DFT results

At the DFT (PBEsol) level, the point defect V_N^{×} (site 4 of 4) in ordered Ga0.25Al0.75N in Cc, No. 9 (32-atom cell, μi = μi(pure element)) shows a formation energy of 4.9 eV.